## ScAsSe (space group Pnma)
r2SCAN results
elastic constant (C44): 53.7 GPa
elastic constant (C55): 47.5 GPa
elastic constant (C66): 76.8 GPa

## Cs2NaAu3(CN)6 (space group No. 194)
r2SCAN results
elastic constant (C11): 20.9 GPa
elastic constant (C12): 6.3 GPa
elastic constant (C13): 11.2 GPa
elastic constant (C33): 70.2 GPa
elastic constant (C44): 1.5 GPa

## AsS (space group No. 19)
r2SCAN+rVV10 results
elastic constant (C11): 22.0 GPa
elastic constant (C12): 7.3 GPa
elastic constant (C13): 6.4 GPa
elastic constant (C22): 18.5 GPa
elastic constant (C23): 4.0 GPa
elastic constant (C33): 11.8 GPa

## Y4Te3Se4 (space group No. 12)
r2SCAN+rVV10 results
elastic constant (C46): 10.3 GPa

## SrMg2PtZn (space group I4mm)
r2SCAN results
elastic constant (C11): 71.9 GPa
elastic constant (C12): 35.4 GPa
elastic constant (C13): 40.9 GPa
elastic constant (C33): 84.0 GPa
elastic constant (C44): 25.4 GPa
elastic constant (C66): 28.4 GPa

## W2OsB2 (space group No. 58)
r2SCAN results
elastic constant (C11): 564 GPa
elastic constant (C12): 233 GPa
elastic constant (C13): 277 GPa
elastic constant (C22): 622 GPa
elastic constant (C23): 263 GPa
elastic constant (C33): 554 GPa

## C14H18BrClN2 (space group P-1)
r2SCAN+rVV10 results
elastic constant (C24): -0.9 GPa
elastic constant (C25): -1.2 GPa
elastic constant (C26): 2.0 GPa
elastic constant (C34): -0.2 GPa
elastic constant (C35): 1.6 GPa
elastic constant (C36): 2.0 GPa

## LuPdGa2 (space group No. 63)
r2SCAN results
elastic constant (C11): 195 GPa
elastic constant (C12): 70.2 GPa
elastic constant (C13): 101 GPa
elastic constant (C22): 202 GPa
elastic constant (C23): 66.9 GPa
elastic constant (C33): 155 GPa

## Sr4FePtO8 (space group No. 65)
r2SCAN+U results
elastic constant (C11): 202 GPa
elastic constant (C12): 67.7 GPa
elastic constant (C13): 78.6 GPa
elastic constant (C22): 226 GPa
elastic constant (C23): 69.2 GPa
elastic constant (C33): 202 GPa

## CsRbTl2Br8 (space group I-4)
r2SCAN+rVV10 results
elastic constant (C16): 3.1 GPa

## C7H5Cl2O2Re (space group P21/m)
r2SCAN+rVV10 results
elastic constant (C44): 1.9 GPa
elastic constant (C55): 10.6 GPa
elastic constant (C66): 4.9 GPa
elastic constant (C15): 4.2 GPa
elastic constant (C25): 1.0 GPa
elastic constant (C35): -3.7 GPa

## FeAlF6 (space group P-31c)
r2SCAN+U results
elastic constant (C11): 103 GPa
elastic constant (C12): 16.7 GPa
elastic constant (C13): 38.1 GPa
elastic constant (C33): 169 GPa
elastic constant (C44): 78.6 GPa
elastic constant (C15): -8.9 GPa

## La4Ni2GaGe4 (space group No. 12)
r2SCAN results
elastic constant (C44): 41.7 GPa
elastic constant (C55): 26.3 GPa
elastic constant (C66): 55.8 GPa
elastic constant (C15): -4.0 GPa
elastic constant (C25): 10.5 GPa
elastic constant (C35): 10.2 GPa

## La3Ni4P4 (space group No. 71)
r2SCAN results
elastic constant (C44): 76.3 GPa
elastic constant (C55): 85.7 GPa
elastic constant (C66): 69.2 GPa

## Te2O5 (space group No. 4)
r2SCAN results
elastic constant (C46): -13.3 GPa

## La2O2(SO4) (space group No. 15)
r2SCAN results
elastic constant (C11): 160 GPa
elastic constant (C12): 93.0 GPa
elastic constant (C13): 84.1 GPa
elastic constant (C22): 166 GPa
elastic constant (C23): 76.1 GPa
elastic constant (C33): 169 GPa

## NaP7 (space group No. 142)
r2SCAN results
elastic constant (C11): 28.6 GPa
elastic constant (C12): 9.8 GPa
elastic constant (C13): 12.9 GPa
elastic constant (C33): 40.4 GPa
elastic constant (C44): 15.1 GPa
elastic constant (C66): 5.7 GPa

## Ti4Co2Al5 (space group No. 10)
r2SCAN results
elastic constant (C46): 4.3 GPa

## AlTi2V2S8 (space group No. 44)
r2SCAN results
elastic constant (C11): 128 GPa
elastic constant (C12): 33.3 GPa
elastic constant (C13): 48.1 GPa
elastic constant (C22): 140 GPa
elastic constant (C23): 48.5 GPa
elastic constant (C33): 113 GPa

## LiCaAl3N4 (space group No. 88)
r2SCAN results
elastic constant (C16): -6.3 GPa

## Sr2NiIn2 (space group No. 12)
r2SCAN results
elastic constant (C44): 21.3 GPa
elastic constant (C55): 24.4 GPa
elastic constant (C66): 15.7 GPa
elastic constant (C15): -1.3 GPa
elastic constant (C25): 7.6 GPa
elastic constant (C35): -2.8 GPa

## Fe2CoPd3 (space group Cmmm)
r2SCAN results
elastic constant (C11): 226 GPa
elastic constant (C12): 165 GPa
elastic constant (C13): 146 GPa
elastic constant (C22): 213 GPa
elastic constant (C23): 143 GPa
elastic constant (C33): 270 GPa

## johachidolite (CaAlB3O7)
r2SCAN results
elastic constant (C11): 360 GPa
elastic constant (C12): 117 GPa
elastic constant (C13): 69.1 GPa
elastic constant (C22): 477 GPa
elastic constant (C23): 77.9 GPa
elastic constant (C33): 431 GPa

## TaV5C4 (space group No. 12)
r2SCAN results
elastic constant (C11): 475 GPa
elastic constant (C12): 117 GPa
elastic constant (C13): 138 GPa
elastic constant (C22): 503 GPa
elastic constant (C23): 157 GPa
elastic constant (C33): 410 GPa